At the r²SCAN+rVV10 level, a neutral vacancy on the palladium sublattice (V_Pd) (site 2 of 5) in tetragonal CrPd14Te in P4/mmm, No. 123 (32-atom host supercell) shows a density of states within about 0.4 eV of the Fermi level of 1.158 states/eV per atom, a spin polarisation near the Fermi level of 21.37 % and a largest spin moment on one atom of 3.524 μB.

At the HISS level, a neutral B interstitial in FePd3 in P63/mmc (24-atom cell) (remark: doubtful: the cells may be in different spin or electronic states, so their differences needn't come from the stated change) shows a density of states within about 0.4 eV of the Fermi level of 0.287 states/eV per atom, a spin polarisation near the Fermi level of -23.07 %, a net spin moment of the cell of 23.05 μB and a largest spin moment on one atom of 3.642 μB.

At the rev-vdW-DF2 level, a neutral vacancy on the nickel sublattice (V_Ni) in hexagonal Sc2Ni3Si in P6_3/mmc, No. 194 (36-atom host supercell) shows a density of states within about 0.4 eV of the Fermi level of 0.658 states/eV per atom.

In the lab, MnCo2Ge (Fm-3m) shows an ordered moment of 3.6 μB (L21, for Mn). According to r2SCAN, MnCo2Ge in Fm-3m has a density of states within about 0.4 eV of the Fermi level of 0.385 states/eV per atom and a largest spin moment on one atom of 3.242 μB.

At the PBEsol level, germanium-site indium (In_Ge) (site 1 of 3) in orthorhombic La2Ni3AlGe4 in C222, No. 21 (1 in every 12 substituted) shows a density of states within about 0.4 eV of the Fermi level of 0.436 states/eV per atom.

At the r²SCAN+D3(BJ) level, trigonal Hf3V2Se9Te in P3m1, No. 156 shows a density of states within about 0.4 eV of the Fermi level of 0.322 states/eV per atom, a spin polarisation near the Fermi level of 69.58 % and a largest spin moment on one atom of 1.494 μB.

At the r2SCAN level, a neutral C vacancy (next to 2 C) in GeSi8C3 in Pmm2 (48-atom cell) shows a density of states within about 0.4 eV of the Fermi level of 0.242 states/eV per atom.

According to r²SCAN-L, vanadium-site molybdenum (Mo_V) in cubic Nb6VAl in Pm-3, No. 200 (1 in every 4 substituted) has a density of states within about 0.4 eV of the Fermi level of 1.024 states/eV per atom.

According to HSE06, niobium-site hafnium (Hf_Nb) in tetragonal NbPd2Al3 in P4/mmm, No. 123 (1 in every 4 substituted) has a density of states within about 0.4 eV of the Fermi level of 0.293 states/eV per atom.

According to HSE06, Hf substituting for Nb (15-fold site) in Nb4Cu3 in Cmmm (1 in 16) has a density of states within about 0.4 eV of the Fermi level of 0.691 states/eV per atom.

According to r2SCAN, a neutral O interstitial in UPS in P4/nmm (24-atom cell) has a density of states within about 0.4 eV of the Fermi level of 0.776 states/eV per atom, a spin polarisation near the Fermi level of 68.78 %, a net spin moment of the cell of 18.85 μB and a largest spin moment on one atom of 2.366 μB.

At the PBEsol level, orthorhombic Cu3ZnAl2 in Imma, No. 74 shows a density of states within about 0.4 eV of the Fermi level of 0.188 states/eV per atom.

According to PBEsol, orthorhombic ordered Sn2CdTe2.5S0.5 in Cmmm, No. 65 has a density of states within about 0.4 eV of the Fermi level of 0.213 states/eV per atom.

According to r2SCAN, a neutral vacancy on the nitrogen sublattice (V_N) in trigonal dititanium nitride in P-3m1, No. 164 (27-atom host supercell) has a density of states within about 0.4 eV of the Fermi level of 0.760 states/eV per atom.

According to HSE06, a neutral Ni vacancy (site 2 of 4) in Ni9Sn2Sb in I4/mmm (48-atom cell) has a density of states within about 0.4 eV of the Fermi level of 0.446 states/eV per atom.

According to PBEsol, nitrogen-site oxygen (O_N) (next to 4 Cr, 1 Ti and 1 Zr) in tetragonal CrTiZrN3 in I4mm, No. 107 (1 in every 15 substituted) has a density of states within about 0.4 eV of the Fermi level of 0.415 states/eV per atom, a spin polarisation near the Fermi level of -3.02 %, a net spin moment of the cell of 11.14 μB and a largest spin moment on one atom of 2.163 μB.